Nb3ReSe8, neutral selenium vacancy defect (site 3 of 4) in a sheet, supercell size: 36 atoms
functional: DFT (r2SCAN)
density of electronic states g(E) within roughly 0.4 eV on either side of the Fermi level: 0.289 states/eV per atom
net magnetic moment of the simulation cell (spin only): 0.033 μB
highest spin moment of any atom: 0.344 μB

Ti4WRu3 in P4/mmm, Ta substituting for Ti (8-fold site), 1 in 16
functional: hybrid DFT (HSE06)
density of electronic states g(E) within roughly 0.4 eV on either side of the Fermi level: 0.379 states/eV per atom

ScFe4Ga4Al4 in I4/mmm, thallium at the aluminum position, 6.25% Tl doping
functional: DFT (PBEsol)
density of electronic states g(E) within roughly 0.4 eV on either side of the Fermi level: 0.577 states/eV per atom
spin polarisation near the Fermi level: -26.63 %
net magnetic moment of the simulation cell (spin only): 21.1 μB
highest spin moment of any atom: 1.501 μB

Sc8P3S4O in R-3m, tellurium at the sulfur position (site 1 of 2), 1 of 8 replaced
functional: hybrid DFT (HSE06)
remark: doubtful: this method may have relaxed the cell to another structure than the given one
density of electronic states g(E) within roughly 0.4 eV on either side of the Fermi level: 0.327 states/eV per atom

TaMoS3Te in P2/m
functional: vdW-DF-cx
density of electronic states g(E) within roughly 0.4 eV on either side of the Fermi level: 0.479 states/eV per atom

Pd8SbP2 in C2/m
functional: SCAN
density of electronic states g(E) within roughly 0.4 eV on either side of the Fermi level: 0.369 states/eV per atom

Au5Ag4In2 in Pbam, neutral Au-on-In antisite, 44-atom cell
functional: DFT (r2SCAN)
density of electronic states g(E) within roughly 0.4 eV on either side of the Fermi level: 0.276 states/eV per atom

LaIr2Zn2B in P4/mmm, strontium at the lanthanum position, 1 of 4 replaced
functional: BEEF-vdW
density of electronic states g(E) within roughly 0.4 eV on either side of the Fermi level: 0.331 states/eV per atom

Sr2CaAu2 in P4/mbm
functional: HSEsol
density of electronic states g(E) within roughly 0.4 eV on either side of the Fermi level: 0.506 states/eV per atom

PrBi2O4I in P4/mmm, neutral Bi-on-I antisite, 32-atom cell
functional: DFT (r2SCAN)
density of electronic states g(E) within roughly 0.4 eV on either side of the Fermi level: 0.435 states/eV per atom
spin polarisation near the Fermi level: 77.84 %
net magnetic moment of the simulation cell (spin only): 6.731 μB
highest spin moment of any atom: 1.746 μB

V11Mo in Immm, neutral vanadium vacancy defect (site 4 of 5), supercell size: 24 atoms
functional: DFT (r2SCAN)
density of electronic states g(E) within roughly 0.4 eV on either side of the Fermi level: 1.429 states/eV per atom

Nb3WNi4Ge4 in Pm
functional: WC
density of electronic states g(E) within roughly 0.4 eV on either side of the Fermi level: 0.577 states/eV per atom

BaCuS2 in P4/mmm
functional: MN15-L
density of electronic states g(E) within roughly 0.4 eV on either side of the Fermi level: 0.316 states/eV per atom

ScIrCoIn in F-43m, neutral scandium on the indium site, supercell size: 32 atoms
functional: HISS
remark: doubtful
density of electronic states g(E) within roughly 0.4 eV on either side of the Fermi level: 0.186 states/eV per atom

ε-Ti2N in P4_2/mnm, cerium at the titanium position, 12.5% Ce doping
functional: PBEsol+SOC
density of electronic states g(E) within roughly 0.4 eV on either side of the Fermi level: 0.862 states/eV per atom

Zr2Ru3In in P4/mmm, gold at the ruthenium position (next to 6 Ru and 8 Zr), 1 of 12 replaced
functional: DFT (PBEsol)
density of electronic states g(E) within roughly 0.4 eV on either side of the Fermi level: 0.359 states/eV per atom

BaLaPd2Sb2 in P-3m1, bismuth at the antimony position, 1 of 8 replaced
functional: DFT (r2SCAN)
remark: doubtful
density of electronic states g(E) within roughly 0.4 eV on either side of the Fermi level: 0.406 states/eV per atom

A15 Nb3Pt, germanium at the niobium position, 1 of 24 replaced
functional: mBEEF
density of electronic states g(E) within roughly 0.4 eV on either side of the Fermi level: 0.933 states/eV per atom

Zr3NbCo8 in R3m, tantalum at the zirconium position (next to 12 Co, 1 Nb and 3 Zr), 16.7% Ta doping
functional: AM05
density of electronic states g(E) within roughly 0.4 eV on either side of the Fermi level: 1.357 states/eV per atom

Ti2Rh5Si in Pbam
functional: hybrid DFT (HSE06)
density of electronic states g(E) within roughly 0.4 eV on either side of the Fermi level: 0.289 states/eV per atom
G_H: 116.3 GPa
Young's modulus (Voigt–Reuss–Hill average): 303.0 GPa
Poisson's ratio from the Hill-averaged bulk and shear moduli: 0.303

Sr2Pt3Zn4In in C222, Ni substituting for Zn (site 1 of 3), 1 in 12
functional: DFT (LDA)
density of electronic states g(E) within roughly 0.4 eV on either side of the Fermi level: 0.441 states/eV per atom

Ta4W3 in R-3m
functional: hybrid DFT (HSE06)
density of electronic states g(E) within roughly 0.4 eV on either side of the Fermi level: 0.690 states/eV per atom

Ti6ZnBi in Pm-3, lead at the bismuth position, 1 of 4 replaced
functional: DFT (PBEsol)
density of electronic states g(E) within roughly 0.4 eV on either side of the Fermi level: 1.363 states/eV per atom

Zr3CuAl3Si2 in P31m, In substituting for Al, 1 in 9
functional: HSEsol
density of electronic states g(E) within roughly 0.4 eV on either side of the Fermi level: 0.280 states/eV per atom

UB2C in R-3m
functional: DFT (r2SCAN)
density of electronic states g(E) within roughly 0.4 eV on either side of the Fermi level: 0.598 states/eV per atom
spin polarisation near the Fermi level: 46.24 %
highest spin moment of any atom: 1.952 μB

PdSn2 in Fm-3m
functional: DFT (r2SCAN)
remark: doubtful
density of electronic states g(E) within roughly 0.4 eV on either side of the Fermi level: 0.339 states/eV per atom

Y5Rh2Au in Fmmm, cadmium at the gold position, 1 of 4 replaced
functional: DFT (r2SCAN)
density of electronic states g(E) within roughly 0.4 eV on either side of the Fermi level: 0.826 states/eV per atom

MnFe9CoPt in P4mm, copper at the iron position (site 2 of 6), 1 of 18 replaced
functional: DFT (r2SCAN)
density of electronic states g(E) within roughly 0.4 eV on either side of the Fermi level: 0.592 states/eV per atom
spin polarisation near the Fermi level: -53.29 %
net magnetic moment of the simulation cell (spin only): 58.63 μB
highest spin moment of any atom: 3.349 μB

CrFeNi14 in P4/mmm
functional: vdW-DF2
density of electronic states g(E) within roughly 0.4 eV on either side of the Fermi level: 1.511 states/eV per atom
spin polarisation near the Fermi level: -24.31 %
highest spin moment of any atom: 2.760 μB

Nb5Ru3 in P4/mmm, neutral ruthenium vacancy defect (site 1 of 2), supercell size: 32 atoms
functional: DFT (PBEsol)
density of electronic states g(E) within roughly 0.4 eV on either side of the Fermi level: 1.145 states/eV per atom

L12 Pt3In in Pm-3m, Au substituting for Pt, 1 in 24
functional: DFT (PBEsol)
density of electronic states g(E) within roughly 0.4 eV on either side of the Fermi level: 0.667 states/eV per atom

CdI2-type PdTe2, nitrogen at the tellurium position, 1 of 18 replaced
functional: DFT (PBEsol)
density of electronic states g(E) within roughly 0.4 eV on either side of the Fermi level: 0.478 states/eV per atom